Calculated properties

1. La2PtCu (space group Pmc21, No. 26): r²SCAN elastic stiffness constant C11 95.5 GPa, elastic stiffness constant C12 64.6 GPa, elastic stiffness constant C13 55.3 GPa, elastic stiffness constant C22 86.5 GPa, elastic stiffness constant C23 58.1 GPa, elastic stiffness constant C33 95.6 GPa
2. MnCo3Pt4 (space group Pmma, No. 51): r²SCAN average Mn Bader charge 0.99 e, average Co Bader charge 0.54 e, average Pt Bader charge -0.65 e
3. La3Co2Si2N3 (space group I4/mmm, No. 139): r²SCAN main component Vzz of the EFG tensor at Co -1.01 ×10²¹ V/m², EFG asymmetry parameter η at the Co site 0.00, magnitude of the Co quadrupole coupling constant 10.3 MHz, highest nuclear quadrupole resonance frequency of cobalt 2.20 MHz, main component Vzz of the EFG tensor at Si -0.99 ×10²¹ V/m², EFG asymmetry parameter η at the Si site 0.00
4. Ca4CoSn8 (space group Pmm2, No. 25): r²SCAN ⟨V_Bader⟩(Ca) 14.8 Å³, ⟨V_Bader⟩(Co) 17.0 Å³, ⟨V_Bader⟩(Sn) 32.9 Å³